r2SCAN+SOC predicts that the neutral point defect Va_Sr in tetragonal SrLaRu2Ge2 (space group P4mm) (pure-element reservoirs, 24-atom supercell) (remark: doubtful: it includes the strain energy of another functional's geometry) has a ΔE_f of 2.02 eV.
SevenNet-0 (machine-learned potential) gives the neutral point defect Ba_i in orthorhombic BaPbHf2O6 (space group Amm2) (pure-element reservoirs, 30-atom supercell) (remark: doubtful) a ΔE_f of 1.71 eV.
PBEsol gives the neutral point defect Va_N (site 1 of 7) in monoclinic Sc3InAl3N7 (space group Cm) (pure-element reservoirs, 42-atom supercell) a ΔE_f of 3.27 eV.
PBEsol predicts that the neutral point defect Va_O (next to 1 Ca, 1 Mn and 1 W) in monoclinic Ca2MnWO6 (space group P21/c) (pure-element reservoirs, 40-atom supercell) (remark: not the ground state) has a ΔE_f of 5.48 eV.
MACE-MPA-0 (machine-learned potential) gives the neutral point defect Va_Pt (site 1 of 4) in tetragonal Fe2Pt9Ag (space group P4/mmm) (pure-element reservoirs, 48-atom supercell) a ΔE_f of 1.02 eV.
PET-OMAD-S (machine-learned potential) gives the neutral point defect Ca_i in tetragonal CaSc2In9 (space group P4/mmm) (pure-element reservoirs, 24-atom supercell) a ΔE_f of 2.24 eV.
PBEsol gives the neutral point defect Ag_V in tetragonal AgCu2VSe4 (space group P-42m) (pure-element reservoirs, 32-atom supercell) (remark: doubtful) a ΔE_f of 4.53 eV.
LDA predicts that the neutral point defect Va_Ba (11-fold site) in trigonal Ba2Ag (space group P31m) (in the barium-rich limit, using a cell of 27 atoms) (remark: doubtful: it includes the strain energy of another functional's geometry) has a ΔE_f of 1.55 eV.
PBEsol predicts that the neutral point defect Va_W in rhombohedral Ta5W2 (space group R-3m) (in the tungsten-rich limit, using a cell of 28 atoms) has a ΔE_f of 3.27 eV.
PET-OMat-S+D3(BJ) (machine-learned potential) gives the neutral point defect Ga_P (next to 2 Ga and 2 In) in triclinic In6Ga2P3As5 (space group P1) (pure-element reservoirs, 32-atom supercell) a ΔE_f of 1.72 eV.
SG4 predicts that a neutral Ti vacancy (next to 6 Al and 6 Ti) in Ti2Al (space group P-62m) (36-atom cell, Al-rich) (remark: doubtful: it includes the strain energy of another functional's geometry) has a ΔE_f of 2.59 eV.
r²SCAN predicts that the neutral point defect Va_Al (next to 6 Al and 6 Ti) in tetragonal Ti4Al5 (space group I4/mmm) (in the aluminum-rich limit, using a cell of 27 atoms) has a ΔE_f of 2.21 eV.
PBEsol gives a neutral In vacancy in Zr3InN (space group Cmcm) (30-atom cell, from the pure elements) a ΔE_f of 2.86 eV.
LDA predicts that the neutral point defect Ta_Ti (site 2 of 2) in monoclinic Ti2Nb3Ta2C7 (space group Cm) (pure-element reservoirs, 42-atom supercell) (remark: doubtful: it includes the strain energy of another functional's geometry) has a ΔE_f of 0.48 eV.
LDA predicts that the neutral point defect W_i in monoclinic calcium tungstate (space group C2/c) (pure-element reservoirs, 24-atom supercell) (remark: doubtful: it includes the strain energy of another functional's geometry) has a ΔE_f of 3.49 eV.
SevenNet-0 (machine-learned potential) gives the neutral point defect Fe_i in tetragonal CaRuFeP2 (space group I-4m2) (pure-element reservoirs, 25-atom supercell) a ΔE_f of 2.07 eV.
r²SCAN gives the neutral point defect Te_S in rhombohedral La8AsTe4S3 (space group R-3m) (pure-element reservoirs, 32-atom supercell) a ΔE_f of 1.48 eV.
OFR2 predicts that a neutral Cu vacancy (13-fold site) in HfTi3Cu2 (space group P4mm) (24-atom cell, from the pure elements) (remark: doubtful: it includes the strain energy of another functional's geometry) has a ΔE_f of 1.47 eV.
r2SCAN+SOC predicts that the neutral point defect Va_C in monoclinic Ta4CN (space group C2/m) (pure-element reservoirs, 36-atom supercell) (remark: doubtful: it includes the strain energy of another functional's geometry) has a ΔE_f of 2.48 eV.
SevenNet-0 (machine-learned potential) gives the neutral point defect Va_Se (site 2 of 3) in triclinic Sc5TeSe5 (space group P-1) (pure-element reservoirs, 33-atom supercell) a ΔE_f of 3.99 eV.
r²SCAN gives a neutral Si vacancy (9-fold site) in Pt2NiSi4 (space group R-3m) (28-atom cell, from the pure elements) a ΔE_f of 1.71 eV.
r²SCAN gives the neutral point defect Va_As (next to 1 Al and 3 Ga) in rhombohedral Ga3Al5P4As4 (space group R3m) (pure-element reservoirs, 48-atom supercell) a ΔE_f of 3.76 eV.
r2SCAN+D4 gives a neutral Cu vacancy in BaCuO2 (space group P4/mmm) (32-atom cell, from the pure elements) a ΔE_f of 1.38 eV.
PBEsol predicts that the neutral point defect Va_Cs in monoclinic Cs2Hg3I8 (space group Cm) (pure-element reservoirs, 26-atom supercell) has a ΔE_f of 4.26 eV.